DFT results

Calculations on Ba2TaIrSe6 (Pnnm) with GGA-PBEsol yield a magnetic moment of 0.00 μB per atom.

Calculations on tetragonal UO2Cl2 (No. 98) with r²SCAN+U yield a magnetic moment of 0.00 μB per atom.

Calculations on monoclinic SBr2 (No. 4) with rev-vdW-DF2 yield a magnetic moment of 0.00 μB per atom.

Calculations on CrVO4-type TiPO4 with r²SCAN yield a magnetic moment of 0.00 μB per atom.

Calculations on MgMnNi2Sb2 (I-42d) with r²SCAN yield a magnetic moment of 0.64 μB per atom.

Calculations on V2SCl2 (R3m) with HSE yield a magnetic moment of 0.00 μB per atom.

With r²SCAN, we obtain for rhombohedral ZnPtF6 (zinc platinum fluoride) (No. 148) a magnetic moment of 0.00 μB per atom.

Calculations on cubic Co4P (cobalt phosphide) (No. 198) with r²SCAN yield a magnetic moment of 1.18 μB per atom.